Computed values

Crystal  Symmetry  Case  Functional  Remark  Formation enthalpy [eV]
monoclinic Y2Sc3InN6  C2  neutral Y_Sc defect (site 1 of 3), 36 atoms per supercell, pure elements as reference  r²SCAN  -  0.5
orthorhombic V4C3  Cmmm  neutral v_V defect (5-fold site), supercell size: 28 atoms, chemical potential limit: V-rich  GGA-PBEsol  -  5.2
monoclinic Ga6PSb5  Pm  neutral V_Sb defect (site 2 of 5), 24 atoms per supercell, pure elements as reference  r2SCAN+D3(BJ)-ATM  -  2.9
triclinic Sn3SbBi3  P-1  neutral Bi_i defect, 28 atoms per supercell, pure elements as reference  optB88-vdW  doubtful: it includes the strain energy of another functional's geometry  2.6
In4Al4P3As5  Cm  neutral As-on-P antisite (next to 3 Al and 1 In), 32-atom cell, from the pure elements  PET-OMat-S (machine-learned potential)  -  0.1
rhombohedral Nb3Mo3SnGe  R3  neutral Ge_Sn defect, 32 atoms per supercell, pure elements as reference  r2SCAN+SOC  doubtful: it includes the strain energy of another functional's geometry  -0.7
cubic CoAgAl2  Fm-3m  neutral Al_Ag defect, 32 atoms per supercell, pure elements as reference  r²SCAN  -  -0.3
NiCu6Zn  P4/mmm  neutral Ni-on-Zn antisite, 32-atom cell, from the pure elements  SevenNet-0 (machine-learned potential)  -  0.4
Sc4PdNi2Cu  R-3m  neutral Pd vacancy, 32-atom cell, from the pure elements  OFR2  doubtful: it includes the strain energy of another functional's geometry  2.2
trigonal Ni2AgAl3  P3m1  neutral Ni_Ag defect, 24 atoms per supercell, pure elements as reference  optB86b-vdW  doubtful: it includes the strain energy of another functional's geometry  -0.2
In6GaSb7  P1  neutral In vacancy (site 2 of 6), 28-atom cell, from the pure elements  GGA-PBEsol  -  2.2
SnPt3Se8  P2/m  neutral Pt vacancy (site 2 of 3), 24-atom cell, from the pure elements  HSE06+D3(BJ)  doubtful: it includes the strain energy of another functional's geometry  4.2
Sr2AgSn5  I4mm  neutral H interstitial, 32-atom cell, from the pure elements  GGA-PBEsol  -  0.0
monoclinic CsH4AlO2F4  C2/c  neutral V_H defect (site 2 of 2), 24 atoms per supercell, pure elements as reference  MS1  doubtful: it includes the strain energy of another functional's geometry  3.1
tetragonal Hf3TiIr12  P4/mmm  neutral C_i defect, 32 atoms per supercell, pure elements as reference  MACE-MPA-0 (machine-learned potential)  -  0.1
orthorhombic ZrNbCN  Pmm2  neutral V_Nb defect (next to 4 C and 2 N), 32 atoms per supercell, pure elements as reference  PET-OMat-S (machine-learned potential)  -  3.7
BaCu2S2  Pnma  neutral Ba vacancy, 40-atom cell, from the pure elements  GGA-PBEsol  -  4.3
monoclinic HfSeTe  Cm  neutral Hf_Te defect (site 3 of 3), 27 atoms per supercell, pure elements as reference  PET-OMAD-S (machine-learned potential)  doubtful: it includes the strain energy of another functional's geometry  2.9
tetragonal Ti2Pt9Zn  P4/mmm  neutral V_Ti defect, 24 atoms per supercell, pure elements as reference  GGA-PBEsol  -  4.7
ScHf3Ir12  P4/mmm  neutral He interstitial, 32-atom cell, from the pure elements  rev-vdW-DF2  doubtful: it includes the strain energy of another functional's geometry  4.3
Mn3TeO8  P2  neutral Li interstitial, 24-atom cell, from the pure elements  r²SCAN  -  -2.4
Mg2MnAu9  P4/mmm  neutral Mg-on-Au antisite (site 1 of 4), 24-atom cell, from the pure elements  r2SCAN+rVV10  doubtful: it includes the strain energy of another functional's geometry  -0.6
tetragonal La8GeSe7  I4/mmm  neutral V_La defect (site 3 of 3), 32 atoms per supercell, pure elements as reference  r²SCAN  -  2.7
tetragonal TiV2Co9  P4/mmm  neutral v_Ti defect, 48 atoms per supercell, pure elements as reference  r²SCAN  doubtful  0.4